Calculations on an O atom (bonded to 3 In and 1 Zn at 2.00 to 2.40 Å) in amorphous InGaZnO_x (In/Ga/Zn molar ratio 2/1/1) (no defects, quench #1) with r²SCAN with semicore states (remark: such values missed their lab check; a learned potential made the glass) yield a quadrupole coupling C_Q of ¹⁷O of 3.81 MHz. Calculations on the gas-phase dissociative electron attachment e⁻ + SiF3(acac) → SiF3 + acac⁻ (acac: acetylacetonato) with ωB97M-V//ωB97X-D3(BJ) (remark: not checked against measurements) yield a thermochemical threshold energy at 0 K of 2.12 eV. With harmonic transition-state theory on rev-vdW-DF2, we obtain for the reaction TiCpNCl* → TiNCl* + (Cp)* on N/Ti-terminated TiN(100) (remark: this method missed its lab check on barriers; DFT didn't follow the whole path) a log10 of the forward rate constant in s⁻¹ (200 °C) of -0.6, a log10 of the forward rate constant in s⁻¹ (300 °C) of 1.9, a log10 of the forward rate constant in s⁻¹ (400 °C) of 3.6 and a log10 of the backward rate constant in s⁻¹ (300 °C, per site at unit coverages) of 11.9. With B2GP-PLYP-D3(BJ)//ωB97X-D3(BJ), we obtain for the gas-phase ion-pair formation e⁻ + CF3COMe → CF3CO⁻ + CH3⁺ + e⁻ (parent molecule: 1,1,1-trifluoroacetone) (remark: not checked against measurements) a thermochemical threshold energy at 0 K of 12.02 eV.